Crystal  Symmetry  System  Method  Remark  Result
elementary step SiClOCH3* → SiOCH3* + Cl* on the Si-terminated (210) surface of HfSi (cell with b < c < a)  -  -  r2SCAN+rVV10//rev-vdW-DF2  not checked against measurements  reaction energy at infinite separation of the adsorbed species -0.22 eV
bare (0001)-oriented titanium surface  -  ordered monolayer of the phosphonic acid C8H19O3P (R-PO(OH)2 → RPO3H* + ½ H2, R = octyl), coverage 3.37 molecules nm⁻², 1 per surface cell  r2SCAN+rVV10 on rev-vdW-DF2 geometries  not checked against measurements; r2SCAN+rVV10's magnetism here may be an artefact; a packing that reacted further is lower, so the layer may not last; without spin, though the layer may be magnetic  SAM formation energy per molecule vs the unfunctionalized surface and gas-phase precursor (negative if exothermic) -4.78 eV
interstitial H in amorphous In-Ga-Mg oxide (In:Ga:Mg = 1:1:1)  -  154-atom sample no. 4  DD-PBE0 + transition-state theory with r2SCAN prefactors  a learned potential made the glass; the activation energy is too high, to judge by measurements on In-Ga-Zn oxides  log10 of the defect diffusion coefficient in cm²/s for charge state +1 at 100 °C -20.1; log10 of the defect diffusion coefficient in cm²/s for charge state +1 at 200 °C -15.9; log10 of the defect diffusion coefficient in cm²/s for charge state +1 at 300 °C -13.2; log10 of the defect diffusion coefficient in cm²/s for charge state +1 at 400 °C -11.3
4H-SiC  P63mc  F on C's site next to Sc on Si's site, 4H polytype, charge +1, spin 1/2, on the hexagonal site of C and the quasi-cubic site of Si, about Cs symmetry, nucleus: Si with 3 C at 1.85 to 1.86 Å, with the most spin  PBEsol on HSE06 geometries  -  Voronoi spin population of the atom 0.374 electrons
clean alpha-Al2O3 (0001)  -  band of the rock of CH3 bonded to Si (mixed with the antisymmetric Si-C stretch of CH3 bonded to Si; the 3rd highest in wavenumber of 4 such; one mode per cell) at the reacting site after the step SiMe3Cl → SiMe3* + Cl*, cell area 1.4 nm²  r2SCAN+rVV10  not checked against measurements; other bonds also changed, which the equation doesn't show; the product may have lower forms  IR intensity per cell from the dynamic dipole normal to the surface 1.7 km/mol
Mo3Si(110) slab with one Pd atom substituted at the Mo site 2.4 Å below its Si-terminated surface  -  -  rev-vdW-DF2  -  Pd height above the topmost atoms of the clean surface -2.40 Å; displacement Δr of Pd from its nominal lattice site 0.07 Å; Pd–Si nearest-neighbour distance 2.43 Å; Pd–Mo nearest-neighbour distance 2.58 Å; net charge on palladium (Bader partitioning) -0.71 e; Δr_max (host atoms) 0.24 Å
amorphous Ga-Zn oxide (Ga:Zn = 2:1)  -  15 O atoms (those within 4 Å of the defect) at an O vacancy holding two H (charge 0; as two H on metals; the missing O was bonded to 3 Ga; nearest metals Ga at 1.8 Å, Ga at 2.1 Å, Ga at 2.2 Å, Zn at 3.4 Å and Ga at 3.5 Å)  r2SCAN  not checked against measurements; a learned potential made the glass  initial-state contribution to the mean oxygen 1s binding-energy shift from the same atoms in the absence of the defect -0.01 eV
lone S ad-atom directly on RuAl(110), with no layer in between  -  -  RPBE  the same calculation in r2SCAN+rVV10 missed its lab check on barriers  ΔE_hop, easy direction 0.680 eV
amorphous In-Ga-O with In:Ga = 2:1  -  O atom (bonded to 2 In and 2 Ga at 1.88 to 2.46 Å), quenched, defect-free, sample ID 7  LAK on r2SCAN geometries  such values missed their lab check; a learned potential made the glass  ¹⁷O quadrupolar coupling constant C_Q 3.40 MHz
amorphous Ga-Zn-O with Ga:Zn = 1:2  -  Zn atom (bonded to 4 O; 3.90 Å from the defect) at an O vacancy (charge +2; the missing O was bonded to 1 Ga and 2 Zn; nearest metals Ga at 1.9 Å, Zn at 2.6 Å, Zn at 3.0 Å, Ga at 3.0 Å and Zn at 3.6 Å)  LAK on r2SCAN geometries  such values missed their lab check; a learned potential made the glass  C_Q(⁶⁷Zn) -29.3 MHz
AuAl2  Fm-3m  Li on Al's site, rich limits set by the pure elements or spontaneous vacancies, ignoring other compounds  PBEsol on r2SCAN geometries  not checked against measurements  Li impurity formation energy in the Au-rich limit, referenced to bulk Li -0.48 eV; Li impurity formation energy in the Al-rich limit, referenced to bulk Li 0.20 eV
Nb2N  No. 162  carbon at an interstitial site, another low-lying site, C displaces N and occupies its site, adjacent to 6 Nb (host N off the lattice sites), 0.03 Å from the nearest ideal N site  r2SCAN  not checked against measurements; the lowest interstitial has a host atom off its site, which may take a high barrier to reach  ΔE vs. r2SCAN ground-state site (C coordinated by 6 Nb, off-site host N), excl. ZPE 0.08 eV
NiSi2  No. 225  vacancy-mediated migration of copper, replacing silicon, with a silicon-site vacancy as its partner  optB86b-vdW on r2SCAN geometries  the same calculation in r2SCAN missed its lab check  diffusion activation energy at constant vacancy concentration 1.64 eV
zinc blende InP  No. 216  vacancy–nitrogen defect pair (V_P–N_P), charge 0, spin 1/2, about C1 symmetry, nucleus: P with 4 In at 2.54 to 2.64 Å, 2.64 Å from the atom with the most spin, mean of 2 alike  r2SCAN on HSE06 geometries  this charge is never the stable one; the isotropic part lacks core polarization  isotropic ³¹P hyperfine coupling constant 174 MHz; ³¹P anisotropic hyperfine coupling constant b (A∥ = a + 2b) 20.0 MHz
Si4O5N2 on Si(001)  -  N atom (bonded to 1 B at 1.51 Å and 2 Si at 1.74 to 1.77 Å; bonded to the added B; 2.8 Å into the amorphous Si4O5N2 from the interface) at a Si dangling bond (backed by two N and one O) with B in place of the Si (charge 0; 4.0 Å into the amorphous Si4O5N2 from the interface) in a stack  HSE06 ΔSCF  atoms' shifts narrowly missed their lab check; one small model of the interface  N 1s binding energy shift with respect to the same atom without the defect 0.23 eV
wurtzite AlN  No. 186  oxygen–gallium defect pair (O_N–Ga_Al), charge 0, spin 1/2, about Cs symmetry, nucleus: N with 3 Al at 1.86 to 1.88 Å and 1 Ga at 1.97 Å, 1.97 Å from the atom with the most spin  HSE06  this charge is never the stable one  p-projected spin magnetization within the atom's PAW sphere 0.056 electrons